Computed values

## monoclinic BaSrPd₂Te₂ (Pc, monoclinic)
hybrid DFT (HSE06) results
enthalpy of formation: -1.41 eV/atom

## monoclinic As₄O₂Se₃S (Cm, monoclinic)
SOGGA results
remark: doubtful: it includes the strain energy of another functional's geometry
energy relative to the composition-weighted average of As₂OS₂ and As₂OSe₂ in their C2/m forms: 1.873 meV/atom

## monoclinic Lu₄Al₃GaC₄ (Cm, monoclinic)
r2SCAN+SOC results
remark: doubtful: it includes the strain energy of another functional's geometry
energy relative to the composition-weighted average of LuAlC and LuGaC in their Cmcm forms: -1.412 meV/atom

## rhombohedral Ti₄CuAl₃ (112̄0) (R3m, rhombohedral), slab thickness = 5.7 Å
PET-OMAD-S (machine-learned potential) results
remark: doubtful: the cells may differ in a second way, such as a distortion that only some of them made, so their differences needn't come from the stated change
surface energy σ: 1.61 J m-2

## orthorhombic RbAu₂AsS₄ (100) (I222, orthorhombic), slab thickness = 9.3 Å
HISS results
calculated bandgap: 2.55 eV

## MnCo5Ga2 (I4/mmm), (100) surface, 8.0 Å film
HISS results
remark: doubtful
workfunction: 4.35 eV

## tetragonal HfNi₄P₂ (001) (P4₂/mnm, tetragonal), slab thickness = 7.1 Å
DFT (PBEsol) results
near-Fermi-level density of states (DOS, window half-width ≈ 0.2 eV): 0.707 states/eV per atom

## LiGaMn2O6 (R3)
GAM results
largest local spin magnetic moment μ_spin: 3.085 Bohr magnetons